Simulation summary

SiO2(101) (α-cristobalite, 4.9 single silanols/nm²), band of the Si-O stretch of OH bonded to Si and Y (one mode per cell) at the reacting site after the step Y-O-H* + HfCl4 → Y-O-HfCl3* + HCl (earlier: YCp3 binds at O-H and loses Cp as CpH, then H2O replaces the grafted group's Cp with OH, releasing CpH (twice)), lateral cell size 1.6 nm² by GGA-PBEsol (remark: such values missed their lab check in r2SCAN+rVV10; another conformer than in r2SCAN+rVV10; one OH had gained or lost an atom beforehand, which the equation doesn't show; the product may have lower forms) → band position (harmonic approximation) 883 cm^-1
4H-carborundum (space group P63mc, hexagonal), (N_i–Si_C) defect complex, 4H polytype, charge +1, C1 symmetry, local vibrational mode: the 3rd highest of 5, in a phonon gap by RPBE at r2SCAN's lattice (remark: its lab check passed, but had no case like this) → harmonic wavenumber ν̃ 672 cm^-1
clean Rh(111), band of the antisymmetric Rh-N stretch of NH2 bonded to two Rh (2 modes per cell) at the reacting site after the step N2H4 → NH2* + NH2* (N2H4 dissociates at its N-N bond), lateral cell size 1.0 nm² by GGA-PBEsol (remark: such values missed their lab check in r2SCAN+rVV10; the product may have lower forms) → harmonic freq. (intensity-weighted avg.) 374 cm^-1
aminated monoclinic-phase HfO2(001) surface with 3.8 nm⁻² bridging NH2 plus 3.8 nm⁻² bridging OH, band of the antisymmetric Hf-O stretch of OH bonded to two Hf (4 modes per cell), lateral cell size 1.1 nm² by r2SCAN+rVV10 (remark: such values missed their lab check in r2SCAN+rVV10; less sure, as it couples to atoms that were held) → harmonic freq. (intensity-weighted avg.) 523 cm^-1, harmonic freq. (deuterated, H → D) 525 cm^-1
bare Ru(0001), band of the antisymmetric deformation of CH3 bonded to three Ru (2 modes per cell) at the reacting site after the step NMe2* → NMe* + CH3* (earlier: NMe2 is adsorbed alone), 1.0 nm² cell by rev-vdW-DF2 (remark: such values missed their lab check in r2SCAN+rVV10; the product may have lower forms) → harmonic freq. (intensity-weighted avg.) 1278 cm^-1
clean Cu(111), band of the umbrella of CH3 bonded to N (mixed with the antisymmetric deformation of CH3 bonded to Si; 2 modes per cell) at the reacting site after the step SiMe3(NMe2) → SiMe3* + NMe2*, lateral cell size 0.9 nm² by GGA-PBEsol (remark: such values missed their lab check in r2SCAN+rVV10; the product may have lower forms) → harmonic freq. (intensity-weighted avg.) 1376 cm^-1
clean Ir(111), band of the skeletal bend at N bonded to two C and two Ir (mixed with the rock of CH3 bonded to N; the highest in wavenumber of 3 such; one mode per cell) at the reacting site after the step Hf(NMe2)4 → Hf(NMe2)3* + NMe2*, lateral cell size 1.0 nm² by r2SCAN+rVV10 (remark: such values missed their lab check in r2SCAN+rVV10; the product may have lower forms) → band position (harmonic approximation) 535 cm^-1, harmonic freq. (deuterated, H → D) 457 cm^-1
pristine β-Si3N4(0001), band of the antisymmetric deformation of CH3 bonded to two Si (mixed with the antisymmetric deformation of CH3 bonded to N; the higher in wavenumber of 2 such; one mode per cell) at the reacting site after the step SiMe3(NMe2) → SiMe3* + NMe2*, lateral cell size 1.5 nm² by r2SCAN+rVV10 (remark: such values missed their lab check in r2SCAN+rVV10; the product may have lower forms) → band position (harmonic approximation) 1461 cm^-1, harmonic freq. (deuterated, H → D) 1062 cm^-1
Al2O3(0001) (α phase, bare surface), gain peak (mostly the rock of CH3 bonded to N; the 4th highest in wavenumber of 4 such) in the infrared difference spectrum (after less before, reacting groups only, field normal to the surface, 20 cm-1 line width) of the step SiMe2(NMe2)2 → SiMe2(NMe2)* + NMe2*, lateral cell size 1.4 nm² by r2SCAN+rVV10 (remark: such values missed their lab check in r2SCAN+rVV10; other bonds also changed, which the equation doesn't show; the product may have lower forms) → band position (harmonic approximation) 1155 cm^-1
otherwise H-covered Si(001)-2×1, band of the Ge-Si stretch of SiH3 bonded to Ge (one mode per cell) at the reacting site after the step SiH3Cl(g) → SiH3* + Cl* (at neighbouring atoms of two dimers in one row (bare Ge and bare Ge)), 2.4 nm² cell by GGA-PBEsol (remark: the product may have lower forms) → band position (harmonic approximation) 342 cm^-1
cubic gallium monophosphide, (Va_Ga–O_P) defect complex, charge 0, C3v symmetry, local vibrational mode: the highest of 2, 2-fold degenerate by r²SCAN → harmonic wavenumber ν̃ 444 cm^-1, harmonic frequency calculated in the 64-atom host supercell with one k-point 445 cm^-1, harmonic LVM frequency with the defect's ¹⁶O replaced by ¹⁸O 423 cm^-1
amorphous InGaZnO4 slab bearing 6.9 OH per square nanometer of surface, band of the bend of OH bonded to Ga and In (the higher in wavenumber of 2 such; one mode per cell) at the reacting site after the step O-H* + O-MoO2Cl* → (O)2MoO2* + HCl (earlier: MoO2Cl2 binds at O-H and loses Cl as HCl), lateral cell size 1.2 nm² by r2SCAN+rVV10 (remark: such values missed their lab check in r2SCAN+rVV10; one small patch, and a learned potential made the glass; the product may have lower forms) → band position (harmonic approximation) 1059 cm^-1, harmonic freq. (deuterated, H → D) 774 cm^-1